DFT results

Calculations on C20H18N2O6 (P-1) with HSE06 hybrid DFT yield a calculated energy band gap of 0.7 eV.
Calculations on Na₂Ca₃PuO₆ (C2/m, #12) with r2SCAN meta-GGA yield a calculated energy band gap of 1.2 eV.
Calculations on FrGdPo₂ (R3̄m, #166) with r²SCAN+rVV10 yield a calculated energy band gap of 1.4 eV.
With HSE06 hybrid DFT, we obtain for Ra₃AsBr₃ (Pm3̄m, #221) a calculated energy band gap of 1.6 eV.